First-principles data

1. rhombohedral Cl3 Li1 Sn1 (R3c), neutral lithium-on-tin antisite (LiSn), 30-atom cell, chemical potentials of the pure elements: PBEsol (remark: doubtful: it includes the strain energy of another functional's geometry) formation energy -0.25 eV
2. tetragonal Hf1 O8 Si2 Zr1 (I$\bar{4}$m2), neutral missing silicon atom (VSi) (site 1 of 2), 36-atom cell, chemical potentials of the pure elements: WC (remark: doubtful: it includes the strain energy of another functional's geometry) formation energy 14.81 eV
3. MgCu2-type CaAl$_{2}$, neutral missing aluminum atom (VAl), 24-atom host supercell, Al-rich regime: revTPSS (remark: doubtful: it includes the strain energy of another functional's geometry) formation energy 1.56 eV
4. trigonal Ba1 Cd2 P2 (P$\bar{3}$m1), neutral missing barium atom (VBa), 30-atom cell, chemical potentials of the pure elements: TPSS (remark: doubtful: it includes the strain energy of another functional's geometry) formation energy 4.81 eV
5. orthorhombic Ga1 In1 O4 Zn1 (Imma), neutral indium-on-gallium antisite (InGa), 28-atom cell, chemical potentials of the pure elements: PBEsol formation energy 1.01 eV
6. cubic perovskite BaSnO$_{3}$, neutral missing barium atom (VBa), 35-atom cell, chemical potentials of the pure elements: PBE+D3(BJ) (remark: doubtful: it includes the strain energy of another functional's geometry) formation energy 9.65 eV
7. Bi1 S3 Sb1, neutral antimony-on-sulfur antisite (SbS) (next to 1 Bi and 2 Sb) in a sheet, 20-atom cell, chemical potentials of the pure elements: PET-OMat-S (machine-learned potential) formation energy 1.13 eV
8. W3MoS7Se (P3m1), neutral S vacancy (site 4 of 7), 48-atom cell, from the pure elements: r²SCAN+D3(BJ)-ATM (remark: doubtful: it includes the strain energy of another functional's geometry) formation energy 3.49 eV
9. monoclinic S8 Sn1 Ti1 Zr2 (C2/m), neutral missing sulfur atom (VS) (next to 1 Sn and 2 Zr), 24-atom cell, chemical potentials of the pure elements: PET-OMat-S (machine-learned potential) formation energy 1.20 eV
10. monoclinic Ge1 N4 Si2 (Cc), neutral missing silicon atom (VSi) (site 2 of 2), 28-atom cell, chemical potentials of the pure elements: MACE-MPA-0+D3(BJ) (machine-learned potential) formation energy 9.32 eV
11. PtSeS (P3m1), neutral O interstitial, 36-atom cell, from the pure elements: rev-vdW-DF2 formation energy -0.10 eV
12. rhombohedral Al2 Ga1 In1 O6 (R3), neutral missing indium atom (VIn), 40-atom cell, chemical potentials of the pure elements: PBEsol+D3 (remark: doubtful: it includes the strain energy of another functional's geometry) formation energy 8.37 eV